We ran ωB97M-V//ωB97X-D3(BJ) on the gas-phase dissociative electron attachment e⁻ + Se(iPr)Cl → Se(iPr)⁻ + Cl (remark: not checked against measurements) and found that its 0 K thermochemical limit for the reaction is 0.90 eV. We ran ωB97M-V//ωB97X-D3(BJ) on the gas-phase ion-pair formation e⁻ + Si(nPr)Cl3 → SiCl3⁻ + nPr⁺ (rearranged) + e⁻ (remark: not checked against measurements) and found that its 0 K thermochemical limit for the reaction is 8.02 eV. We ran a collision-limit estimate on ωB97M-V//PBE0-D3(BJ) on the gas-phase reaction ZrH → Zr + H (remark: not checked against measurements; spin-orbit coupling is treated only roughly; a ground state's spin is unsure) and found that its upper limit of log10 k∞ (k∞ in s⁻¹) at 200 °C is -12.5, its upper limit of log10 k∞ (k∞ in s⁻¹) at 300 °C is -7.8 and its upper limit of log10 k∞ (k∞ in s⁻¹) at 400 °C is -4.4. We ran r²SCAN on an In atom (bonded to 4 O; 3.65 Å from the defect) at an O vacancy (charge 0; the missing O was bonded to 1 In, 2 Ga and 1 Zn; nearest metals In at 1.2 Å, Ga at 1.7 Å, Ga at 2.3 Å, Zn at 2.6 Å and In at 3.6 Å) in InGaZnO4 quenched into the amorphous state at 270 K ps⁻¹ (remark: such values missed their lab check, which had only other elements; a learned potential made the glass) and found that its nuclear quadrupole interaction constant C_Q(¹¹⁵In) is 194 MHz and its EFG asymmetry parameter η is 0.17.